Calculated properties

amorphous SiO2 with a methylated surface, used as a model of SiOCH, having 2.8 Si-CH3 and 1.4 OH per square nanometer, methanesulfonic acid adsorbed, 1.45 nm² supercell | ωB97M-V//r2SCAN+rVV10 (remark: not checked against measurements; one patch of a glass that a learned potential made; the slab may have a lower form) | non-dissociative adsorption energy (negative if bound): -1.00 eV
Pt + Hg system (two neutral atoms in free space), lowest-lying state found, central collision (b = 0), energy in the centre-of-mass frame | scalar-relativistic LDA (remark: not checked against measurements) | distance of closest approach r0 at E = 300 eV: 1.039 angstrom | distance of closest approach r0 at E = 1000 eV: 0.791 angstrom | distance of closest approach r0 at E = 3000 eV: 0.596 angstrom
CH3I on Si-terminated hexagonal MoSi2(10-11) | r2SCAN+rVV10//rev-vdW-DF2 (remark: the same calculation in rev-vdW-DF2 missed its lab check on binding energies) | harmonic ΔG_ads at 200 °C, 10 Pa: 0.57 eV | harmonic ΔG_ads at 300 °C, 10 Pa: 0.79 eV | harmonic ΔG_ads at 400 °C, 10 Pa: 1.00 eV
gas-phase reaction Zr(NEtMe)4 → ZrH(NEtMe)3 + MeN=CHMe | transition-state theory on ωB97M-V//PBE0-D3(BJ) (remark: not checked against measurements; the saddle lies below the separated products) | common logarithm of the unimolecular rate coefficient in the high-pressure limit (s⁻¹), 200 °C: -4.4 | common logarithm of the unimolecular rate coefficient in the high-pressure limit (s⁻¹), 300 °C: -1.4 | common logarithm of the unimolecular rate coefficient in the high-pressure limit (s⁻¹), 400 °C: 0.8
HBr on GaN(0001) with the top Ga atoms 75% NH2- and 25% NH3-covered, coverage 0.95 per nm², reacted: split into Br (unbound) and H (on N), 1 Br-H bond opened | ωB97M-V//r2SCAN+rVV10 (remark: not checked against measurements; the slab has an unscreened polarization field) | reactive adsorption energy from the gas (negative if exothermic): -1.20 eV
C-type Sc2O3, hydrogen–fluorine complex (H_i–F_O), charge 0, atom: O with 4 Sc at 2.03 to 2.18 Å, 4.2 Å from the defect | PBEsol ΔSCF on r2SCAN geometries (remark: such values missed their lab check) | change in oxygen 1s binding energy from its perfect-crystal value: 0.24 eV
BF3/Si(100)-p(2×2), clean surface with buckled dimers, coverage 0.85 per nm², reacted: split into BF2 (on Si) and F (on Si), 1 B-F bond opened | r2SCAN+rVV10 (remark: this method missed its lab check; other products may be lower) | reactive adsorption energy from the gas (negative if exothermic): -1.66 eV
the reaction cyclo[C(CH2)CCHCHCH]* → cyclo[C(CH)CCHCHCH]* + H* on Pt(111) | optB88-vdW//rev-vdW-DF2 (remark: the same calculation in rev-vdW-DF2 missed its lab check) | energy barrier for the surface reaction from the adsorbed initial state: 0.98 eV
amorphous mixed oxide of indium, gallium and zinc in the atomic proportions 3:1:1, O atom (bonded to 2 In and 1 Ga; 3.12 Å from the defect) at interstitial H (charge -1; as a hydroxyl; nearest metals Ga at 2.5 Å, In at 2.7 Å, In at 3.0 Å, In at 3.0 Å and In at 3.3 Å) | r2SCAN (remark: not checked against measurements; a learned potential made the glass; it may ionize in a larger cell; metals trap two of the electrons, and in HSE06 such forms are almost never as stable as charge +1; includes a lasting rearrangement of the glass; without the cell's charged background, about 0.2 eV higher per unit of positive charge; with the core hole its sign may differ) | O 1s binding energy shift without final-state effects, relative to the O average in the defect-free film: 0.00 eV | initial-state O 1s core-level shift (CLS) from the same atom's binding energy in the pristine structure: 0.06 eV
β-Si3N4(0001) terminated with 6.0 NH2/nm² and 6.0 NH/nm², etch step (*N)2(*NH)SiF + H2(g) → (*N)2SiHF···*NH2 (H2 adding across the Si-N back bond (to *NH)), 1.50 nm² surface cell | r2SCAN+rVV10 (remark: not checked against measurements) | adsorption energy before reaction (negative if bound): -0.03 eV | reaction energy ΔEr from the isolated reactants to the product: 1.73 eV
4H-SiC, manganese at the silicon position (MnSi), 4H polytype, charge -1, spin 2, on the quasi-cubic site of Si, about Cs symmetry, nucleus: Si with 4 C at 1.83 to 1.90 Å, 3.09 Å from the atom with the most spin, mean of 2 alike, the lower in isotropic coupling's size of 2 such | r2SCAN on HSE06 geometries (remark: the isotropic part lacks core polarization) | Si-29 contact hyperfine constant: -6.80 MHz | axial spin-dipolar term b of the ²⁹Si A-tensor (A∥ = a_iso + 2b): -0.56 MHz
amorphous mixed oxide of indium, gallium and zinc in the atomic proportions 5:1:6, O atom (neighbours Ga at 1.97 Å (which has 5 O), Zn at 2.06 Å (5 O), In at 2.11 Å (5 O), In at 2.24 Å (6 O); 2.59 Å from the defect) at an O vacancy (charge 0; the missing O was bonded to 3 In and 1 Zn; nearest metals In at 1.5 Å, Zn at 1.8 Å, In at 2.3 Å, In at 2.9 Å and Zn at 3.3 Å) | HSE06 ΔSCF on r2SCAN geometries (remark: not checked against measurements; a learned potential made the glass) | O 1s XPS binding energy shift vs. the mean over O atoms in the defect-free film: 0.36 eV
SiH2SiH2 adsorption on Ru/Si-terminated CsCl-type RuSi(110) | rev-vdW-DF2 (remark: a bond is so stretched that an adsorbate may be little more than its pieces) | net adsorbate charge (Bader partitioning of the electron density): 0.54 e | change in work function due to adsorption of one adsorbate per 0.97 nm²: 0.12 eV | ω_max of the adsorbate (harmonic): 2097 1/cm
N2H4* → NH2NH* + H* on Cp-precovered Mo(110) (1.7 Cp/nm²), surface cell area 1.75 nm² | optB88-vdW//rev-vdW-DF2 (remark: the same calculation in rev-vdW-DF2 missed its lab check on clean surfaces' barriers; the clean surface's cell may differ in width) | change in apparent activation energy relative to the clean surface, both measured from the gas phase: 0.19 eV
gas-phase reaction SiH3N(C(CH3)(NCH3))(CH3) → SiHN(C(CH3)(NCH3))(CH3) + H2 | CCSD(T)//PBE0-D3(BJ) (remark: not checked against measurements) | reaction enthalpy at 298 K: 117.3 kJ/mol
gas-phase dissociation GaMe(nBu) → Ga(nBu) + CH3 | CCSD(T)//ωB97X-D3(BJ) (remark: not checked against measurements) | bond dissociation energy at 0 K: 1.42 eV